## Ga7AlSb8 (Amm2), silicon on the gallium site (site 3 of 4), on 1 of 14 sublattice sites
DFT-r2SCAN results
calculated widest gap near the Fermi level: 0.311 eV
calculated gap between filled and empty levels: 0.000 eV

## Nb8Pt (Fmmm)
DFT-r2SCAN results
lattice constant a: 4.635 Å
lattice constant b: 9.864 Å
lattice constant c: 13.84 Å
density: 9.849 g/cm³
mean distance to the nearest neighbour: 2.809 Å
mean distance from Pt to its 8 nearest neighbours: 2.831 Å

## MoCo2Al (P4/mmm), neutral aluminum-site vacancy, calculated in a cell of 32 atoms
DFT-PBEsol results
density of states within about 0.4 eV of the Fermi level: 0.685 states/eV per atom

## VTa4NbC6 (P3m1), neutral tantalum-site vacancy (site 1 of 4), vs. pure elements, 48 atoms/cell
DFT-HSE06 results
remark: doubtful: it includes the strain energy of another functional's geometry
formation energy: 5.14 eV

## InGa2V3C3Ge3, 2D sheet
WC results
density of states within about 0.4 eV of the Fermi level: 0.519 states/eV per atom

## SrPd4Si2 (001) surface (P42/mnm), d_slab = 5.6 Å
DFT (LDA) results
work function: 3.75 eV

## Hf3RhCoCuAl3 (P-6), neutral hafnium-site vacancy, vs. pure elements, 27 atoms/cell
DFT (LDA) results
remark: doubtful: it includes the strain energy of another functional's geometry
formation energy: 3.77 eV

## ScZnVO4 (Imma)
DFT-r2SCAN results
spin polarisation near the Fermi level: 100 %
largest spin moment on one atom: 1.622 μB

## Li2S (P63/mmc), (11-20) surface, 7.8 Å film
HSE06@PBE results
calculated smallest direct gap: 4.251 eV

## SrNiAl2 (Cmcm), tin on the aluminum site, on 1 of 16 sublattice sites
r2SCAN+rVV10 results
density of states within about 0.4 eV of the Fermi level: 0.476 states/eV per atom

## TaWS3Te, Br substituting for Te in a sheet, 1 in 6
DFT-r2SCAN results
lattice constant a: 3.283 Å
lattice constant b: 5.802 Å
height between the outermost atoms: 3.655 Å
mean distance from the doped site to its 3 nearest neighbours: 2.641 Å
change in area per atom: 0.266 %

## V4CrMn3 (P4/mmm)
DFT-r2SCAN results
lattice constant a: 2.862 Å
lattice constant c: 11.48 Å

## ScRuCoP2 (I-4m2)
MACE-MPA-0 (machine-learned potential) results
elastic constant C44: 49.82 GPa
Poisson's ratio (Hill average): 0.325
longitudinal speed of sound in a polycrystal: 6.276 km/s
transverse speed of sound in a polycrystal: 3.197 km/s
elastic Debye temperature: 445.8 K

## Au2Cu (I4/mmm)
HISS results
remark: doubtful: the cells may differ in a second way, such as a distortion that only some of them made, so their differences needn't come from the stated change
density of states within about 0.4 eV of the Fermi level: 0.222 states/eV per atom

## RuSeTe (001) surface (P21/c), d_slab = 12.3 Å
LAK results
ionization potential: 4.87 eV

## Hf2NbSb (P4/mmm), Ta substituting for Nb, 1 in 8
r2SCAN+SOC results
substitution energy: 0.24 eV